Computed values

With BEEF-vdW, we obtain for Ta2Ag (space group I4/mmm) a volume of 18.2 Å³ per atom. Calculations on Bi4Ga4CdTe (space group R3m) with HSE06 yield a calculated band gap of 0.00 eV. Calculations on BiCu2KCl6 (space group R-3) with vdW-DF-cx yield a mean electron mass of 0.88 electron masses. Calculations on Ca2MgTe3 (space group P-3m1) with SCAN yield an energy of formation of -1.52 eV per atom. Calculations on Ga4NPAs2 (space group Amm2) with PBEsol yield a lowest optical phonon at the zone centre (negative if imaginary) of 63.80 cm⁻¹. Calculations on GaNiPdTi (space group F-43m) with PBEsol yield a lowest optical phonon at the zone centre (negative if imaginary) of 88.54 cm⁻¹. Calculations on Ga4Ba2Te5Se3 (space group Pm) with PET-OMat-S (machine-learned potential) yield an energy of formation of -0.90 eV per atom. With HISS, we obtain for Sn5Ni4Ge3 (space group P-43m) (uniaxial [001] strain of +2.4%) a calculated band gap of 0.00 eV. Calculations on In2Ga4PSb5 (space group P3m1) (ε_biax = -2.4% in the (11-20) plane) with r2SCAN yield a strain normal to the (11-20) plane of 1.689 %. With PBEsol, we obtain for Cd3Be2S3Se2 (space group R3m) a volume of 21.5 Å³ per atom. Calculations on BiAg3S4 (space group I-42m) with HSE06 yield a volume of 25.3 Å³ per atom. With PBEsol, we obtain for Ba2GeSe4 (space group Ama2) (ε_biax = -0.8% in the (001) plane) an energy relative to the unstrained cell of 0.501 meV/atom and a mean in-plane stress, positive in tension of -0.323 GPa. Calculations on Ga2CS (space group I-42d) (ε_biax = -3.6% in the (100) plane) with PBEsol (remark: doubtful: two programs disagree under PBEsol) yield a volume of 15.0 Å³ per atom. Calculations on Zn4CdSe4Te (space group Cm) (lattice parameters set to MgZn4Se4Te values) with PBEsol (remark: doubtful) yield a mean electronic relative permittivity of 7.946 and a long-wavelength refractive index (mean over directions) of 2.819. With PBEsol, we obtain for CdHgZn2S4 (space group R3m) (-3% uniaxial strain along [11-20]) (remark: without LO-TO splitting) a top optical phonon of 334 cm⁻¹. With r2SCAN, we obtain for CsLaO2 (space group P63/mmc) (remark: without LO-TO splitting) a top optical phonon of 431 cm⁻¹. With PET-OMAD-S (machine-learned potential), we obtain for Ca6SeS5 (space group C2/m) an elastic Debye temperature of 425.3 K. With PBEsol, we obtain for IrCsO2 (space group P-3m1) a lowest optical phonon at the zone centre (negative if imaginary) of 36.79 cm⁻¹, a mean electronic relative permittivity of 7.563, a long-wavelength refractive index (mean over directions) of 2.750 and a birefringence (extraordinary less ordinary index) of -0.268. With PBEsol, we obtain for AlZrZn2 (space group Amm2) a lowest optical phonon at the zone centre (negative if imaginary) of 65.68 cm⁻¹. Calculations on Cu2AlTi (space group P4/nmm) with r2SCAN yield a density of 6.180 g/cm³, a mean distance to the nearest neighbour of 2.536 Å, a lattice constant a of 2.908 Å, a lattice constant c of 12.83 Å and a mean distance from the Al site to its 10 nearest neighbours of 2.704 Å. Calculations on MgO (strained +1.5% in shear between [001] and [110]) with AM05 yield an energy relative to the unstrained cell of 0.971 meV/atom and a shear stress of 2.191 GPa. With HSE06, we obtain for ZnCuAgGeTe4 (space group I-4) (ε_biax = -1.5% in the (001) plane) a volume of 28.7 Å³ per atom. Calculations on Ga2AlMoSc2 (space group C2/m) with SCAN yield a calculated band gap of 0.00 eV. With PET-MAD-S 1.6+D3(BJ) (machine-learned potential), we obtain for BiSbTe5 (space group Cm) (uniaxial [010] strain of -2%) an energy relative to the unstrained cell of 2.016 meV/atom and a uniaxial stress, positive in tension of -0.886 GPa. With r2SCAN, we obtain for Ca3SrGe4 (space group Cm) (uniaxial [100] strain of -1%) a lowest optical phonon at the zone centre (negative if imaginary) of 89.81 cm⁻¹. With PBEsol, we obtain for Al3InSb2As2 (space group Amm2) (remark: doubtful: the gap is so narrow that the bands may be inverted) a mean electron mass of 0.07 electron masses. Calculations on ZnZrHfN (space group C2/m) with PET-OMat-S (machine-learned potential) yield an energy of formation of -1.02 eV per atom. With r2SCAN, we obtain for Pb2MgS2Se (space group I4/mmm) a calculated smallest direct gap of 1.581 eV. Calculations on HgCs2Cl (space group Cmcm) with PET-OMat-S (machine-learned potential) yield a lowest optical phonon at the zone centre (negative if imaginary) of 10.96 cm⁻¹. With MACE-MPA-0 (machine-learned potential), we obtain for AgLaMg4 (space group P4/mmm) (remark: without LO-TO splitting) a top optical phonon of 221 cm⁻¹. Calculations on Mg2Cd3O5 (space group Imm2) with r2SCAN+D3(BJ)-ATM (remark: doubtful: it includes the strain energy of another functional's geometry) yield an energy of formation of -1.83 eV per atom. With PBEsol, we obtain for Cu2PdLa (space group R3m) a density of states within about 0.2 eV of the Fermi level of 0.510 states/eV per atom, a mean Fermi velocity of 4.150 10⁵ m/s, a shear modulus (Hill average) of 29.16 GPa, a Young's modulus (Hill average) of 78.91 GPa, an elastic constant C11 of 147.1 GPa and an elastic constant C12 of 69.87 GPa.